{"compound": "SiGe (110)/LaB₆ interface", "method": "DFT-r2SCAN", "interface energy [J/m²]": 1.50}